Calculated properties

Crystal, Symmetry, System, Method, Result
ordered SnS0.2Se0.8, "I4/mmm, No. 139", "(1 0 0) surface, film thickness 4.2 Å", DFT-PBEsol, average nearest-neighbour interatomic distance 2.718 Å; geometric slab thickness excluding atomic radii 3.009 Å; minimum distance between any two atoms 2.636 Å
FeNiB2, "P2_1/m, No. 11", "(0 1 0) surface, film thickness 9.0 Å", DFT-PBEsol, average nearest-neighbour interatomic distance 1.926 Å; geometric slab thickness excluding atomic radii 7.437 Å; minimum distance between any two atoms 1.762 Å
Nb2SC MAX phase, -, "(11-20) surface, film thickness 8.2 Å", DFT-r2SCAN, average nearest-neighbour interatomic distance 2.243 Å; geometric slab thickness excluding atomic radii 7.133 Å; minimum distance between any two atoms 2.103 Å
La2Cu3Si, "P6_3/mmc, No. 194", "(10-10) surface, film thickness 14.3 Å", DFT-r2SCAN, average nearest-neighbour interatomic distance 2.670 Å; geometric slab thickness excluding atomic radii 13.11 Å; minimum distance between any two atoms 2.482 Å
PoHgSe2, "C2/m, No. 12", "two-dimensional (2D) nanosheet, 1 ML", HSE06+D3, average nearest-neighbour interatomic distance 2.565 Å; z_max − z_min of the atomic positions 3.009 Å; cell parameter a 4.067 Å; cell length b 6.692 Å
CaGaAl2, -, "(001) thin film, ca. 11 Å thick, in the ordered crystal's own setting, outermost Al sites occupied by Mg", DFT-PBEsol, average nearest-neighbour interatomic distance 2.685 Å; z_max − z_min of the atomic positions 10.37 Å; dNN between a substituted site and the rest of the film 2.659 Å
TaSnSe2, "P-6m2, No. 187", "(11-20) surface, film thickness 5.1 Å", DFT-r2SCAN, average nearest-neighbour interatomic distance 2.637 Å; geometric slab thickness excluding atomic radii 3.896 Å; minimum distance between any two atoms 2.490 Å
Pd3AuCu, C2/c, "(001) surface, 8.9 Å film", DFT-r2SCAN, average nearest-neighbour interatomic distance 2.698 Å; geometric slab thickness excluding atomic radii 6.885 Å; minimum distance between any two atoms 2.667 Å
ScZr2Co, Pnma, "(100) surface, 9.2 Å film", DFT-r2SCAN, average nearest-neighbour interatomic distance 2.483 Å; geometric slab thickness excluding atomic radii 8.107 Å; minimum distance between any two atoms 2.372 Å
BaO, P63/mmc, "(10-10) surface, 11.7 Å film", DFT-HSE06, average nearest-neighbour interatomic distance 2.554 Å; geometric slab thickness excluding atomic radii 9.165 Å; minimum distance between any two atoms 2.525 Å
Ag4Cu5, "P-1, No. 2", "(0 0 1) surface, film thickness 5.8 Å", DFT-r2SCAN, average nearest-neighbour interatomic distance 2.538 Å; geometric slab thickness excluding atomic radii 4.914 Å; minimum distance between any two atoms 2.438 Å
UPtGe, "Imm2, No. 44", "(1 0 0) surface, film thickness 4.3 Å", DFT-PBEsol, average nearest-neighbour interatomic distance 2.676 Å; geometric slab thickness excluding atomic radii 2.833 Å; minimum distance between any two atoms 2.619 Å
PtSeTe, "P2_1/m, No. 11", "(0 0 1) surface, film thickness 13.6 Å", DFT-PBEsol, average nearest-neighbour interatomic distance 2.564 Å; geometric slab thickness excluding atomic radii 12.03 Å; minimum distance between any two atoms 2.539 Å
YInSe2, "R3m, No. 160", "(11-20) surface, film thickness 8.1 Å", DFT-HSE06, average nearest-neighbour interatomic distance 2.784 Å; geometric slab thickness excluding atomic radii 6.696 Å; minimum distance between any two atoms 2.680 Å
Zr2NiP2, "P6_3/mmc, No. 194", "(10-10) surface, film thickness 9.7 Å", DFT-r2SCAN, average nearest-neighbour interatomic distance 2.404 Å; geometric slab thickness excluding atomic radii 8.387 Å; minimum distance between any two atoms 2.084 Å
SrAuAs, "P6_3/mmc, No. 194", "(11-20) surface, film thickness 8.9 Å", DFT-r2SCAN, average nearest-neighbour interatomic distance 2.710 Å; geometric slab thickness excluding atomic radii 7.036 Å; minimum distance between any two atoms 2.473 Å